Calculated properties

With r2SCAN+rVV10, we obtain for atomic Cl adsorbed on α-cristobalite SiO2(101) with 4.9 OCH3 per nm² (0.61/nm² coverage) (remark: not checked against measurements; at best metastable, as a reacted form is lower in r2SCAN+rVV10) an E_ads (negative for stable adsorption) of -0.70 eV and an adsorption energy per half Cl2 molecule consumed, free Cl2 as reference of 0.61 eV.